DFT results

Lu3Se2S2 (R-3m); a learned potential, on a structure that the potential relaxed and DFT didn't; volume of the MLFF-optimized structure without DFT optimization: 23.28 Å³/atom; formation energy from a machine-learning potential on its own relaxed structure without DFT relaxation: -2.071 eV per atom; ML-potential decomposition energy (negative if stable, structure relaxed by the potential and not by DFT): 134 meV/atom
SrBe3Si (I4mm); a learned potential, on a structure that the potential relaxed and DFT didn't; volume of the MLFF-optimized structure without DFT optimization: 15.43 Å³/atom; formation energy from a machine-learning potential on its own relaxed structure without DFT relaxation: 0.043 eV per atom; ML-potential decomposition energy (negative if stable, structure relaxed by the potential and not by DFT): 261 meV/atom
LaBeSb2 (P21/c); a learned potential, on a structure that the potential relaxed and DFT didn't; volume of the MLFF-optimized structure without DFT optimization: 24.98 Å³/atom; formation energy from a machine-learning potential on its own relaxed structure without DFT relaxation: -0.673 eV per atom; ML-potential decomposition energy (negative if stable, structure relaxed by the potential and not by DFT): 100 meV/atom
AgScSe4 (P2_1/c); a learned potential, on a structure that the potential relaxed and DFT didn't; volume of the MLFF-optimized structure without DFT optimization: 22.93 Å³/atom; formation energy from a machine-learning potential on its own relaxed structure without DFT relaxation: -0.780 eV per atom; ML-potential decomposition energy (negative if stable, structure relaxed by the potential and not by DFT): 70 meV/atom
AuHg2 (Cmcm); a learned potential, on a structure that the potential relaxed and DFT didn't; volume of the MLFF-optimized structure without DFT optimization: 19.82 Å³/atom; formation energy from a machine-learning potential on its own relaxed structure without DFT relaxation: 0.026 eV per atom; ML-potential decomposition energy (negative if stable, structure relaxed by the potential and not by DFT): 42 meV/atom
Tl4MgSe3 (I4/mcm); a learned potential, on a structure that the potential relaxed and DFT didn't; volume of the MLFF-optimized structure without DFT optimization: 26.42 Å³/atom; formation energy from a machine-learning potential on its own relaxed structure without DFT relaxation: -0.495 eV per atom; ML-potential decomposition energy (negative if stable, structure relaxed by the potential and not by DFT): 136 meV/atom
Au2Zn3 (Pm-3m); a learned potential, on a structure that the potential relaxed and DFT didn't; volume of the MLFF-optimized structure without DFT optimization: 15.79 Å³/atom; formation energy from a machine-learning potential on its own relaxed structure without DFT relaxation: -0.189 eV per atom; ML-potential decomposition energy (negative if stable, structure relaxed by the potential and not by DFT): 56 meV/atom
ReRuSi2 (Fm-3m); a learned potential, on a structure that the potential relaxed and DFT didn't; volume of the MLFF-optimized structure without DFT optimization: 12.68 Å³/atom; formation energy from a machine-learning potential on its own relaxed structure without DFT relaxation: -0.343 eV per atom; ML-potential decomposition energy (negative if stable, structure relaxed by the potential and not by DFT): 141 meV/atom
HfTaZnB6 (P6mm); a learned potential, on a structure that the potential relaxed and DFT didn't; volume of the MLFF-optimized structure without DFT optimization: 9.46 Å³/atom; formation energy from a machine-learning potential on its own relaxed structure without DFT relaxation: -0.480 eV per atom; ML-potential decomposition energy (negative if stable, structure relaxed by the potential and not by DFT): 130 meV/atom
Dy2BiO4Cl (P4mm); a learned potential, on a structure that the potential relaxed and DFT didn't; volume of the MLFF-optimized structure without DFT optimization: 16.10 Å³/atom; formation energy from a machine-learning potential on its own relaxed structure without DFT relaxation: -2.920 eV per atom; ML-potential decomposition energy (negative if stable, structure relaxed by the potential and not by DFT): 42 meV/atom
Ag2PdPtS4 (C2/m); a learned potential, on a structure that the potential relaxed and DFT didn't; volume of the MLFF-optimized structure without DFT optimization: 20.13 Å³/atom; formation energy from a machine-learning potential on its own relaxed structure without DFT relaxation: -0.231 eV per atom; ML-potential decomposition energy (negative if stable, structure relaxed by the potential and not by DFT): 55 meV/atom
Tl4PbBi3 (P3m1); a learned potential, on a structure that the potential relaxed and DFT didn't; volume of the MLFF-optimized structure without DFT optimization: 30.07 Å³/atom; formation energy from a machine-learning potential on its own relaxed structure without DFT relaxation: -0.031 eV per atom; ML-potential decomposition energy (negative if stable, structure relaxed by the potential and not by DFT): 7 meV/atom
ScCoB2 (Cmcm); a learned potential, on a structure that the potential relaxed and DFT didn't; volume of the MLFF-optimized structure without DFT optimization: 10.03 Å³/atom; formation energy from a machine-learning potential on its own relaxed structure without DFT relaxation: -0.647 eV per atom; ML-potential decomposition energy (negative if stable, structure relaxed by the potential and not by DFT): 52 meV/atom
Ca3Ti5N8 (R-3m); a learned potential, on a structure that the potential relaxed and DFT didn't; volume of the MLFF-optimized structure without DFT optimization: 10.86 Å³/atom; formation energy from a machine-learning potential on its own relaxed structure without DFT relaxation: -1.472 eV per atom; ML-potential decomposition energy (negative if stable, structure relaxed by the potential and not by DFT): 76 meV/atom
NaLiLu2Si4O12 (I4_1/a); a learned potential, on a structure that the potential relaxed and DFT didn't; volume of the MLFF-optimized structure without DFT optimization: 10.03 Å³/atom; formation energy from a machine-learning potential on its own relaxed structure without DFT relaxation: -3.229 eV per atom; ML-potential decomposition energy (negative if stable, structure relaxed by the potential and not by DFT): 99 meV/atom
Pt2HfS4 (I4_1/a); a learned potential, on a structure that the potential relaxed and DFT didn't; volume of the MLFF-optimized structure without DFT optimization: 17.48 Å³/atom; formation energy from a machine-learning potential on its own relaxed structure without DFT relaxation: -0.963 eV per atom; ML-potential decomposition energy (negative if stable, structure relaxed by the potential and not by DFT): 52 meV/atom